Simulation summary

bare TiN(100), tricarbonyl(cycloheptatriene)molybdenum adsorbed on a full inhibitor layer of trimethoxy(propyl)silane (bound by Si(nPr)(OMe)3 → SiC5H13O2* + CH3O*; 1.7 per nm²), 1.78 nm² cell, gas at 10 Pa / transition-state theory on optB88-vdW//r2SCAN+rVV10 (remark: not checked against measurements; with estimated vibrations) / log10 θeq of the intact molecule at 250 °C, neglecting reactions: -6.2
amorphous HfO2 surface bearing 6.7 OH groups per nm², H2O adsorbed on a full inhibitor layer of octylphosphonic acid (bound by OctPO3H2 + OH* → PC8H17O3* + H* + H2O; 5.0 per nm²), supercell area 1.19 nm², p_gas = 10 Pa / transition-state theory on optB88-vdW//r2SCAN+rVV10 (remark: r2SCAN+rVV10 missed its lab check on layers' densities and losses; one patch of a glass that a learned potential made) / log10 θeq of the intact molecule at 250 °C, neglecting reactions: -10.1